First-principles data

formula  space group  system  experiment  method  result
Bi2Sn3Au3Pt2Sc5  Imm2, No. 44  -  -  HSE06  calculated energy gap 0.4 eV
ErHg2In  Fm-3m  (110) surface  -  LDA  E_surf 0.8 J/m^2
ordered Sn0.5Ge0.5Te  Fd-3m, No. 227  -  -  r2SCAN+rVV10  shear modulus 39 GPa; Young's modulus (Y) 93 GPa
potassium lithium tin telluride (KLiSn2Te3)  P6_3/mmc, No. 194  -  -  r2SCANh  formation enthalpy -0.7 eV/atom
Dy3O4F  R-3m, No. 166  -  -  r²SCAN  formation enthalpy -4.0 eV/atom
Mg-Nb-Ru-In compound MgNbRuIn  F-43m, No. 216  -  -  r2SCAN+rVV10  theoretical density 8.28 g cm⁻³; decomposition energy (negative if stable) 73 meV per atom; cohesive energy E_c 4.66 eV/atom
scandium(III) bromide  R-3c, No. 167  temperature: 300  -  r2SCAN+rVV10  lattice thermal conductivity along the most conductive direction at 300 K (BTE, r2SCAN) 3.06 W m⁻¹ K⁻¹; isotopically pure average lattice thermal conductivity at 300 K (r2SCAN, BTE) 2.47 W m⁻¹ K⁻¹; four-phonon scattering fraction for heat-carrying modes at 300 K from the Boltzmann transport equation with r2SCAN 11.6 %; MFP below which phonons contribute 50% of κ_lat at 300 K (r²SCAN, BTE) 12.0 nm; lattice contribution to the thermal conductivity along a at 300 K (Boltzmann transport, r2SCAN functional) 2.16 W m⁻¹ K⁻¹; b-axis κ_l at T = 300 K obtained by solving the BTE with the r²SCAN functional 2.16 W m⁻¹ K⁻¹
lithium barium molybdenum oxide (Li2BaMo2O8)  C2/c, No. 15  -  -  r²SCAN  K_0 37 GPa
lithium beryllium phosphide (LiBeP)  R3m, No. 160  -  LiBeP (anti-PbFCl type, P4/nmm): density 1.98 g/cm³  r²SCAN  theoretical density 2.06 g cm⁻³; decomposition energy (negative if stable) 78 meV per atom; cohesive energy E_c 3.51 eV/atom
zirconium tin oxide (Zr5Sn3O)  P6_3/mcm, No. 193  -  -  r²SCAN  K_0 130 GPa
calcium zirconium tin nitride (Ca2ZrSnN4)  R-3m, No. 166  -  -  HSE06  n-type Fermi surface complexity factor N_v*K* from HSE06 4.1; minimum eigenvalue of the electron effective mass tensor at the HSE06 level 0.42 mₑ; m_e* (HSE06, heaviest direction) 0.89 mₑ; minimum vertical separation between the two lowest conduction bands near the CBM (HSE06) 2.23 eV; assured N_v*K* for electrons (HSE06) 4.1; assured electron DOS mass m_de calculated with the HSE06 hybrid functional 1.30 mₑ
scandium vanadium iridium antimonide (ScVIr2Sb2)  I-42d, No. 122  -  -  r²SCAN  K_0 161 GPa
beryllium indium selenide (BeIn4Se7)  C2, No. 5  -  -  r²SCAN  net spin moment 0.0 μB/atom
ScPtCd  Cmcm  (021) surface  -  r²SCAN  E_surf 1.2 J/m^2
Ra2SrMoO6  R-3  -  -  r2SCAN+U  net spin moment 0.0 μB/atom
magnesium nickel oxide (MgNiO2)  P4/nmm, No. 129  temperature: 300  -  Boltzmann equation in PET-OMat, on a structure that the potential relaxed and DFT didn't  κ_C/(κ_P + κ_C) at 300 K (phonon BTE, ML potential) 1.65 %; relative weight of the four-phonon channel in the scattering of phonons that carry heat, from MLIP-based Boltzmann transport at 300 K 6.0 %; κ-weighted median phonon MFP (MLIP, BTE, 300 K) 149.8 nm; a-axis lattice thermal conductivity at 300 K (BTE, machine-learned potential) 27.03 W m⁻¹ K⁻¹; κ_L along b at 300 K (BTE, MLIP) 27.03 W m⁻¹ K⁻¹; MLIP-based BTE lattice thermal conductivity along c at 300 K 22.65 W m⁻¹ K⁻¹